Within RPBE, diffusion of the pair of substitutional Ge and a vacancy on Al sites along the Σ5 (210)[001] symmetric tilt grain boundary in L12 Al3Sc (remark: not checked against measurements) is found to have an activation energy for migration along [001] of 1.01 eV, an activation energy for migration along [1-20] of 1.01 eV, a migration barrier along the easiest direction, referenced to bulk of -0.04 eV and a migration barrier in the easiest direction minus the bulk's, plus the segregation energy of -1.17 eV. Within RPBE, V_Ag-mediated Mn_Ag diffusion in fcc Ag (path: the lowest for long-range travel) is found to have an activation energy for migration of 0.56 eV. Zr migration by the vacancy mechanism in HfN (space group Fm-3m) (on Hf's site, paired with a vacancy of Hf) was studied in optB86b-vdW on r2SCAN geometries (remark: not checked against measurements; activation energies built on it missed their lab check), where its barrier to long-range 3D migration equals 4.77 eV and its highest transition-state energy among the impurity hops, referenced to the ground-state impurity–vacancy complex equals 4.74 eV. Within PBEsol, migration of the Au interstitial in corundum (Al2O3) (path: the lowest for long-range travel, charge +1) (remark: not checked against measurements) is found to have an activation energy for migration of 0.95 eV, a pressure derivative of the migration barrier, dE_m/dP of -0.1 Å3, a dE_m/dε for in-plane biaxial strain, (001) plane (ε > 0 in tension) of -42 meV/%, a smallest signed change in migration barrier per unit tensile strain over all orientations, uniaxial stress along [100] of -87 meV/% and an upper limit over orientations of the slope of hopping barrier versus tensile strain, uniaxial loading along [100] of 97 meV/%. Vacancy-mediated Re diffusion in TaB2 (space group P6/mmm, hexagonal) (occupying the Ta lattice site, associated with a missing Ta atom) was studied in r2SCAN (remark: not checked against measurements; the ideal crystal is unstable in this method; activation energies built on it missed their lab check), where its activation energy for migration within the (001) plane equals 4.94 eV, its upper bound on the barrier to 3D long-range migration, E_m equals 7.67 eV and its highest transition-state energy among the impurity hops, referenced to the ground-state impurity–vacancy complex equals 3.86 eV. Vacancy-mediated Sb diffusion in TaN (space group P-6m2, hexagonal) (occupying the N lattice site, associated with a missing N atom) was studied in r2SCAN (remark: not checked against measurements; a structure wasn't relaxed in its final electronic state; activation energies built on it missed their lab check), where its activation energy for migration within the (001) plane equals 4.68 eV, its upper bound on the barrier to 3D long-range migration, E_m equals 6.57 eV and its highest transition-state energy among the impurity hops, referenced to the ground-state impurity–vacancy complex equals 4.64 eV. Al migration by the vacancy mechanism in Au (space group Fm-3m) (on Au's site, paired with a vacancy of Au) was studied in r2SCAN (remark: not checked against measurements), where its barrier to long-range 3D migration equals 0.33 eV, its highest transition-state energy among the impurity hops, referenced to the ground-state impurity–vacancy complex equals 0.33 eV and its solute–vacancy binding energy (positive = attractive) equals 0.06 eV. Within RPBE on r2SCAN geometries, migration of the Pd interstitial in Ta (space group Im-3m, cubic) (remark: not checked against measurements; activation energies built on it missed their lab check) is found to have a barrier to long-range 3D migration of 0.14 eV. Within optB86b-vdW on r2SCAN geometries, Pd migration by the vacancy mechanism in NbC (space group Fm-3m) (on C's site, paired with a vacancy of C) (remark: not checked against measurements; activation energies built on it missed their lab check) is found to have a barrier to long-range 3D migration of 3.02 eV and a highest transition-state energy among the impurity hops, referenced to the ground-state impurity–vacancy complex of 2.59 eV. Vacancy-mediated La diffusion in MoN (space group Pnma, orthorhombic) (substituting for Mo, with an Mo vacancy partner, cell setting b < c < a) was studied in optB86b-vdW on r2SCAN geometries (remark: not checked against measurements; the perfect host can distort, which makes this less sure; a structure wasn't relaxed in its final electronic state; activation energies built on it missed their lab check), where its E_m along [010] equals 3.52 eV, its upper estimate of the hopping barrier for two-dimensional migration within the (100) plane equals 4.01 eV, its upper bound on the barrier to 3D long-range migration, E_m equals 4.13 eV and its highest transition-state energy among the impurity hops, referenced to the ground-state impurity–vacancy complex equals 0.20 eV. Within r2SCAN, migration of the Ge interstitial in NbB2 (space group P6/mmm, hexagonal) (remark: not checked against measurements; the ideal crystal is unstable in this method; a lower path may be missing) is found to have an activation energy for migration within the (001) plane of 3.44 eV, an upper bound on the barrier to 3D long-range migration, E_m of 3.81 eV, a formation energy of the highest transition state for Ge migration, referenced to bulk Ge of 12.82 eV and a direct interstitial hopping barrier (no intermediate substitutional configuration) of 0.51 eV. Ca migration by the vacancy mechanism in BN (space group F-43m) (path: the lowest for long-range travel, on B's site, paired with a vacancy of B, charge -4) was studied in PBEsol (remark: not checked against measurements), where its activation energy for migration equals 3.77 eV, its pressure derivative of the migration barrier, dE_m/dP equals 0.2 Å3, its strain derivative of the migration barrier for biaxial strain in the (001) plane (tensile positive), minimum over orientations equals -128 meV/%, its dE_m/dε for in-plane biaxial strain, (001) plane (ε > 0 in tension, max. over orientations) equals 212 meV/%, its smallest signed change in migration barrier per unit tensile strain over all orientations, uniaxial stress along [110] equals -225 meV/% and its upper limit over orientations of the slope of hopping barrier versus tensile strain, uniaxial loading along [110] equals 210 meV/%. Within optB86b-vdW on r2SCAN geometries, vacancy-mediated Ru diffusion in RhAl (space group Pm-3m, cubic) (Ru substituting for Al together with an Al vacancy as the initial state, whose lowest-energy solute-vacancy complex places Ru on an Rh site) (remark: not checked against measurements; an upper bound; activation energies built on it missed their lab check) is found to have a barrier to long-range 3D migration of 2.37 eV and a highest transition-state energy among the impurity hops, referenced to the ground-state impurity–vacancy complex of 1.98 eV. Within RPBE on r2SCAN geometries, vacancy-mediated Zn diffusion in Mo2C (space group Pbcn, orthorhombic) (replacing molybdenum, paired with a molybdenum vacancy, with a < c < b) (remark: not checked against measurements; activation energies built on it missed their lab check) is found to have an E_m along [001] of 2.74 eV, an upper bound on the barrier to 3D long-range migration, E_m of 2.76 eV and a highest transition-state energy among the impurity hops, referenced to the ground-state impurity–vacancy complex of 2.58 eV. Within r2SCAN, Au migration by the vacancy mechanism in V2AlC (space group P63/mmc) (on Al's site, paired with a vacancy of Al) (remark: not checked against measurements; activation energies built on it missed their lab check) is found to have an activation energy for migration within the (001) plane of 0.79 eV and a highest transition-state energy among the impurity hops, referenced to the ground-state impurity–vacancy complex of 0.72 eV. diffusion of the pair of substitutional Mn and a vacancy on Ni sites in bulk MnP-type NiSi was studied in PBEsol (remark: not checked against measurements), where its diffusion barrier equals 2.49 eV.